Task: estimate the rigid-ion Morse (force field) result for Gd2ZrO5 [Cmcm] (remark: without LO-TO splitting).
Answer: highest Γ-point phonon frequency 795 cm^-1

Task: estimate the PBEsol result for Nb2CrFe3 [P63/mmc] (remark: without LO-TO splitting).
Answer: highest Γ-point phonon frequency 330 cm^-1

Q: What does PET-MAD-S 1.6 (machine-learned potential) give for LaPt2ZnSi [P4/nmm] (remark: without LO-TO splitting)?
A: The highest Γ-point phonon frequency is 339 cm^-1.

Q: What does PBEsol give for Pt2Pd7 [P-31m] (remark: without LO-TO splitting)?
A: The highest Γ-point phonon frequency is 207 cm^-1.